Calculated properties

DFT (r2SCAN) predicts that the (010) Cu5Rh surface [C2/m, no. 12] (7.3 Å thin film) has a surface energy of 1.88 J/m².
EAM (force field) gives the (100) AlNi2Pt6 surface [C2/m, no. 12] (8.1 Å thin film) a surface energy of 2.48 J/m².
DFT (r2SCAN) gives the (010) Ni4Pt3Fe surface [Immm, no. 71] (7.5 Å thin film) a surface energy of 2.31 J/m².
r2SCAN+SOC gives the (001) In2PtCa8 surface [C2/m, no. 12] (13.5 Å thin film) (remark: doubtful: it includes the strain energy of another functional's geometry) a surface energy of 0.75 J/m².
PET-OMat-S+D3(BJ) (machine-learned potential) predicts that the (100) BaNa2SiSe4 surface [I-42m, no. 121] (11.1 Å thin film) has a surface energy of 0.44 J/m².
MACE-MPA-0 (machine-learned potential) gives the (11-20) NiCo2Ru3 surface [P3m1, no. 156] (6.6 Å thin film) a surface energy of 2.62 J/m².
HSEsol predicts that the (110) Al3CuAg4 surface [P2/m, no. 10] (7.4 Å thin film) (remark: doubtful: it includes the strain energy of another functional's geometry) has a surface energy of 0.93 J/m².
DFT (PBEsol) gives the (100) Ir5Fe4V4 surface [I4/m, no. 87] (14.1 Å thin film) (remark: doubtful) a surface energy of 3.50 J/m².
hybrid DFT (HSE06) predicts that the (100) IrY2Ge surface [P21/m, no. 11] (10.7 Å thin film) (remark: doubtful: it includes the strain energy of another functional's geometry) has a surface energy of 1.16 J/m².
EAM (force field) predicts that the (010) Pt3Fe2 surface [Fdd2, no. 43] (12.9 Å thin film) (remark: doubtful: the cells may differ in a second way, such as a distortion that only some of them made, so their differences needn't come from the stated change) has a surface energy of 2.64 J/m².
DFT (LDA) predicts that the (100) CaRb2Br4 surface [C2/m, no. 12] (12.2 Å thin film) (remark: doubtful: it includes the strain energy of another functional's geometry) has a surface energy of 0.17 J/m².
MACE-MPA-0 (machine-learned potential) gives the (100) Zn4La surface [Cmcm, no. 63] (9.4 Å thin film) a surface energy of 1.02 J/m².